According to rSCAN, tetragonal Pt1 S1 (P4₂/mmc) ((001) plane strained biaxially by +1.5%) has an energy relative to the unstrained cell of 4.271 meV/atom and a mean in-plane stress, positive in tension of 2.527 GPa. According to DFT-PBEsol, dolomite-type Mg₀.₅Cd₀.₅CO₃ ([112̄0] axis strained by -4.5%, remaining dimensions unchanged) has an energy relative to the unstrained cell of 16.93 meV/atom and a uniaxial stress, positive in tension of -11.74 GPa. According to SevenNet-0 (machine-learned potential), Mn₂AlB₂ MAB phase (Cmmm) ((100) plane strained biaxially by +1.2%) has an energy relative to the unstrained cell of 1.479 meV/atom and a mean in-plane stress, positive in tension of 2.084 GPa. According to PET-MAD-S 1.6 (machine-learned potential), monoclinic Ag1 Al5 Ba1 Ni1 (C2/m) ([010] axis strained by +1.5%, remaining dimensions unchanged) has an energy relative to the unstrained cell of 1.585 meV/atom and a uniaxial stress, positive in tension of 1.704 GPa. According to PET-OMAD-S (machine-learned potential), trigonal ordered In₀.₅Al₀.₅As (P3m1) (ε_biax = -3% in the (112̄0) plane, all other strains zero) has an energy relative to the unstrained cell of 21.42 meV/atom and a mean in-plane stress, positive in tension of -4.746 GPa. According to Stillinger-Weber (force field), Cd7ZnSeTe7 (R3m) (-1% biaxial strain in the (0001) plane) has an energy relative to the unstrained cell of 1.807 meV/atom and a mean in-plane stress, positive in tension of -0.904 GPa. At the PET-OMat-S (machine-learned potential) level, SrRuO3 (Imma) (+2% biaxial strain in the (010) plane, other dimensions held) shows an energy relative to the unstrained cell of 11.29 meV/atom and a mean in-plane stress, positive in tension of 6.989 GPa. At the SevenNet-l3i5 (machine-learned potential) level, trigonal Al3 As4 In3 P2 (P3m1) ((0001) plane strained biaxially by +1.5%) shows an energy relative to the unstrained cell of 4.191 meV/atom and a mean in-plane stress, positive in tension of 1.729 GPa. At the SevenNet-l3i5 (machine-learned potential) level, orthorhombic Bi2 N2 O1 S1 Th4 (C222) ((100) plane strained biaxially by +1.5%) shows an energy relative to the unstrained cell of 4.697 meV/atom and a mean in-plane stress, positive in tension of 2.139 GPa. At the PET-OMAD-S (machine-learned potential) level, tetragonal Cu1 Ga4 Ir3 La2 (P4̄m2) ((110) plane strained biaxially by +1%) shows an energy relative to the unstrained cell of 0.558 meV/atom and a mean in-plane stress, positive in tension of 0.512 GPa. According to SevenNet-0 (machine-learned potential), tetragonal Al1 Rh6 Zr1 (P4/mmm) ((001) plane strained biaxially by -1%) has an energy relative to the unstrained cell of 1.140 meV/atom and a mean in-plane stress, positive in tension of -1.258 GPa. At the DFT-r2SCAN level, tetragonal Sb2 Ta1 Ti5 (P4̄m2) (+2% uniaxial deformation along [001]) shows an energy relative to the unstrained cell of 3.879 meV/atom and a uniaxial stress, positive in tension of 3.482 GPa. At the DFT-PBEsol level, tetragonal Au3 Cu1 Sc4 (P4/mmm) ((001) plane strained biaxially by +0.75%) (remark: doubtful) shows an energy relative to the unstrained cell of 0.927 meV/atom. At the DFT-r2SCAN level, orthorhombic C1 Co2 (Pnnm) (-2.25% uniaxial deformation along [100]) shows an energy relative to the unstrained cell of 3.233 meV/atom and a uniaxial stress, positive in tension of -5.073 GPa. At the DFT-r2SCAN level, trigonal ordered Cd₀.₃₇₅Zn₀.₆₂₅S₀.₇₅Te₀.₂₅ (P3m1) (ε_biax = +1.6% in the (0001) plane, all other strains zero) shows an energy relative to the unstrained cell of 5.189 meV/atom and a mean in-plane stress, positive in tension of 2.095 GPa. At the rev-vdW-DF2 level, In2Al2Ga2Te5Se (Cm) (+4.5% uniaxial strain along [010]) shows an energy relative to the unstrained cell of 9.396 meV/atom and a uniaxial stress, positive in tension of 2.078 GPa.